Crystal  Space group  Case  Method  Remark  Result  measured
GeSb2Te4  R3m  sheet, 2 layers  rev-vdW-DF2  doubtful  vacuum work function 5.3 eV  -
diamond (carbon)  -  (111) surface plane, d_slab = 18.6 Å, hydrogen termination  r2SCAN  -  electron affinity 0.5 eV  -
thortveitite-type indium pyrosilicate  -  -  HSE06  -  computed Eg 4.7 eV  -
ordered Cd₀.₇₅Zn₀.₂₅Se  Pc  -  r2SCAN  -  computed Eg 1.2 eV  -
ordered NiGe₀.₂₅Si₀.₇₅  Pm  cobalt-for-silicon substitution (site 1 of 3), substitution level 1/12  r2SCAN  -  density of states within about 0.4 eV of the Fermi energy 0.291 states/eV per atom; DOS spin polarization near EF -6.48 %; total spin moment ms of the cell 2.152 Bohr magnetons; highest spin moment of any atom 1.931 Bohr magnetons  -
titanium orthosilicate (TiSiO₄)  P321  -  optB86b-vdW  doubtful: it includes the strain energy of another functional's geometry  formation enthalpy -3.0 eV/atom  -
AgCu₇PbN₃ (silver copper lead nitride)  Cm  intermediate defect pair  PBE  -  computed occupied-unoccupied gap 0.000 eV  -
MoSeTe  P6₃mc  -  rev-vdW-DF2  -  hole effective mass mh* harmonically averaged over directions 1.176 m_e  -
SnIn₂Bi₂CuAu₃  P3m1  -  PBE  -  mean atomic volume 25 Å3/atom  -
ZnSn₂O₅ (zinc tin oxide)  Cmcm  (001) surface plane, t_film = 15.4 Å  PBEsol  -  surface energy 1.7 J m-2  -
Ta₂CS  R3̄m  (112̄0) surface plane, t_film = 11.3 Å  r2SCAN  -  surface energy 2.1 J m-2  -
Sc₂InAl₂N₅ (scandium indium aluminum nitride)  C2/m  (100) surface plane, t_film = 8.8 Å  PBEsol  -  ionisation energy 4.0 eV  -
ordered Hf₀.₅Zr₀.₅O₂  P2₁/m  (010) surface plane, t_film = 7.2 Å  HSE06@PBE  -  ionisation energy 7.2 eV  -
alpha-trisilicon tetranitride  -  neutral vacancy on the nitrogen sublattice (site 3 of 4), supercell of 28 atoms  LDA  doubtful  total spin moment ms of the cell 0.500 Bohr magnetons; highest spin moment of any atom 0.153 Bohr magnetons  -
TaNa₂AsO₆  R3̄  -  MACE-MPA-0 (machine-learned potential)  -  elastic constant C44 26.33 GPa  -
GaIn₅P₃Sb₃  Pm  -  PBE+D4  doubtful: it includes the strain energy of another functional's geometry  formation enthalpy -0.1 eV/atom  -
TiAl₂ intermetallic  I4₁/amd  (001) surface plane, t_film = 12.0 Å  EAM (force field)  -  surface energy 1.1 J m-2  -
IrO2  P42/mnm  Ta substituting for Ir, 1 in 8  r2SCAN  -  density of states within about 0.4 eV of the Fermi energy 0.397 states/eV per atom  -
PtTe (platinum telluride)  R3̄m  (112̄0) surface plane, t_film = 7.9 Å  PBE  -  surface energy 0.7 J m-2  -
Ta4As3P  C2  neutral Ta vacancy (site 1 of 3), 32-atom cell  r2SCAN  -  mean outward relaxation of the nearest neighbours around the defect -0.043 Å; maximum host-atom displacement 0.133 Å  -
NbWS2Se2  -  neutral Se vacancy (next to 2 Nb and 1 W) in a sheet, 36-atom cell  PBEsol  -  geometric thickness (center to center of the outermost atoms) 3.291 Å; mean outward relaxation of the nearest neighbours around the defect 0.143 Å; maximum host-atom displacement 0.292 Å  -
calcium hydride chloride (CaHCl)  P6₃/mmc  (112̄0) surface plane, t_film = 5.8 Å  PBE  -  ionisation energy 4.6 eV  -
layered hexagonal aluminium nitride  P6₃/mmc  (101̄0) surface plane, t_film = 14.3 Å  PBEsol+D3(BJ)  -  electron affinity 2.7 eV  AlN (phase not stated): electron affinity = 1.9 eV (clean surface, approximate)
ordered GaTe₀.₅Se₀.₅  P6₃mc  antimony-for-selenium substitution, substitution level 1/8  PBE+D3(BJ)  doubtful: the moment doesn't fit the electron count, so bands are partly filled on this k-mesh  total spin moment ms of the cell 0.555 Bohr magnetons; highest spin moment of any atom 0.050 Bohr magnetons  -